Calculated properties

trigonal InSnS3 (P-31m)
functional: ensemble Monte Carlo (on r2SCAN's valleys corrected by HSE06)
remark: with the atoms held under strain
transient electron drift velocity averaged over the initial 50 nm at 100 kV/cm: 2.48 10⁷ cm/s
electron drift velocity at 100 kV/cm: 1.11 10⁷ cm/s

AgZn2InSe4 (Pmn21)
functional: r2SCAN+rVV10
shear modulus: 20 GPa
Young's modulus of elasticity: 53 GPa

monoclinic Cu3MgFe2O8 (C2/m)
functional: r2SCAN+U
largest site-resolved magnetic moment: 3.70 Bohr magnetons
magnetisation μ0M: 0.41 T
modulus of the electron spin polarization P(EF): 100 %
magnetic energy difference ΔE = E_other − EFM (lowest-energy other order): -193 meV per magnetic atom

Li3Cd2In3 (R3m)
functional: a learned potential, harmonic, on a structure that the potential relaxed and DFT didn't
frequency of the softest zone-centre optic mode with a machine-learning interatomic potential (negative when imaginary): 34 cm⁻¹
maximum phonon frequency at Γ from a machine-learned interatomic potential (no NAC): 298 cm⁻¹
lowest cell-doubling zone-boundary phonon frequency (MLIP, imaginary modes shown as negative): -34 cm⁻¹
MLIP minimum phonon frequency ω_min (negative if imaginary, otherwise 0): -34 cm⁻¹
maximum phonon frequency (machine-learning potential): 313 cm⁻¹

monoclinic Li4Cr5Ti3O16 (Cm)
functional: r2SCAN+U
percentage of the positive CTE contribution offset by negative-Grüneisen modes at 300 K (r2SCAN+U): 0.00 %
average linear thermal expansion coefficient at 300 K from r2SCAN+U in the full quasi-harmonic approximation: 9.5 ×10⁻⁶ K⁻¹

triclinic Ga11O15N (P1)
functional: r²SCAN
formation energy from the elements: -1.9 eV atom⁻¹

monoclinic La3SmCr4O12 (Pm)
functional: r2SCAN+U
maximum longitudinal piezoelectric strain coefficient: 1.0 pC/N
maximum longitudinal piezoelectric constant e33: 0.20 C/m2
maximum e31,f: 0.16 C/m2
hydrostatic charge constant (dh): 0.1 pC/N
maximum shear piezoelectric coefficient: 1.2 pC/N

Ti4ZnGa5 (P4/m), spin-orbit: if heavy
functional: anisotropic Eliashberg theory in r2SCAN
r2SCAN superconducting critical temperature from the anisotropic Eliashberg equations with any spin–orbit coupling (SOC) correction applied: 0.0 K